Computed values

| Crystal | Space group | System | Theory | d_min(Ar–Ga), q = +2 [Å] | d_min(Ar–Al), q = 0 [Å] |
|---|---|---|---|---|---|
| GaAl3P4 | P-43m | interstitial Ar, an ordered alloy | DFT-HSE06 | 2.50 | 2.50 |